Simulation summary

With SevenNet-l3i5 (machine-learned potential), we obtain for Nb5C6 (space group P63/mcm) an elastic constant C44 of 112.3 GPa. Calculations on CsCl-type AlRu with rev-vdW-DF2 yield a bulk modulus of 205 GPa. As measured, it has a bulk modulus of 208 GPa. Calculations on CdCl2-type Cl₂Ni (space group R3̄m) with LDA yield a largest spin moment on one atom of 1.417 μB. Experimentally, it has an ordered moment of 2.11 μB (CdCl2 type, for Ni). With LDA, we obtain for PbCdTe2 (space group Cm) (remark: doubtful: it includes the strain energy of another functional's geometry) an energy of formation of -0.1 eV/atom.